Simulation summary

[r²SCAN] Ta5C3P2 in R-3m, -3% uniaxial deformation along [0001]: lattice constant a = 3.268 Å, lattice constant c = 41.47 Å, density = 13.02 g/cm³, mean distance to the nearest neighbour = 2.281 Å, shortest distance from P to its first shell of neighbours = 2.518 Å, longest distance from P to its first shell of neighbours = 2.533 Å
[PBEsol] In2Al3P5 in R3m, +1% biaxial strain in the (0001) plane: lattice constant a = 4.021 Å, lattice constant c = 48.58 Å, density = 3.409 g/cm³, mean distance to the nearest neighbour = 2.414 Å, shortest distance from P to its first shell of neighbours = 2.355 Å, longest distance from P to its first shell of neighbours = 2.550 Å
[HSE06+D3] C12H12N2Te2 in P-1, pressurized to 1.5 GPa: lattice constant a = 6.555 Å, lattice constant b = 7.336 Å, lattice constant c = 7.470 Å, density = 2.491 g/cm³, mean distance to the nearest neighbour = 1.215 Å, shortest distance from Te to its first shell of neighbours = 2.108 Å
[r²SCAN] MoCo3Si4 in R3, biaxially strained by +1% in the (0001) plane: lattice constant a = 6.440 Å, lattice constant c = 7.949 Å, density = 6.720 g/cm³, mean distance to the nearest neighbour = 2.310 Å, shortest distance from Co to its first shell of neighbours = 2.293 Å, longest distance from Co to its first shell of neighbours = 2.840 Å